Calculated properties

Task: estimate the GGA-PBEsol result for Ti6Cd2Cu [Fmmm, orthorhombic] (+0.75% uniaxial strain parallel to [010]).
Answer: min. optical phonon freq. at Γ (imag. as negative) 88.55 cm⁻¹

Q: What does LDA give for Au5In [P-62m, hexagonal] (remark: without LO-TO splitting)?
A: The top zone-centre optical mode is 176 cm⁻¹.

Task: estimate the GGA-PBEsol result for TaRuCoMg [F-43m] (on the lattice of TaRuCoZn).
Answer: magnetic moment per atom 0.00 μB per atom

Q: What does r²SCAN give for HfVB2 [Amm2]?
A: The electronic density of states near the Fermi level (within about 0.2 eV) is 0.404 states/eV per atom, the average Fermi velocity is 4.179 10⁵ m/s, the free-carrier plasma energy averaged over all directions is 4.312 eV and the directionally averaged resistivity–mean free path product is 11.96 10⁻¹⁶ Ω m².

Task: estimate the GGA-PBEsol result for LiPd2Si [Fm-3m, cubic].
Answer: theoretical band gap 0.00 eV

Q: What does GGA-PBEsol give for LaBiO2Cl2 [P4mm]?
A: The compression modulus is 74 GPa.

Task: estimate the HSE result for LaAg5F8 [I-4m2, tetragonal].
Answer: theoretical band gap 2.78 eV

Q: What does GGA-PBEsol give for GaAl4AsSb4 [R3m]?
A: The cell volume per atom is 27.9 A^3/atom.

Task: estimate the r²SCAN result for InGa4Al2Sb7 [R3m].
Answer: min. optical phonon freq. at Γ (imag. as negative) 26.20 cm⁻¹, κl,avg (300 K) 18.00 W/(m K) and directionally averaged lattice thermal conductivity at room temperature without isotope scattering 18.27 W/(m K)

Task: estimate the r²SCAN result for LuAuGe [P63mc].
Answer: theoretical band gap 0.00 eV

Task: estimate the evGW0@PBEsol result for ordered Ga0.5Al0.5N [Pmmn, orthorhombic] ((100) biaxial strain, ε = -1%).
Answer: theoretical band gap 3.81 eV

Task: estimate the GGA-PBEsol result for BaSrPdGa [R3m, rhombohedral] (under 2 GPa).
Answer: cell volume per atom 31.7 A^3/atom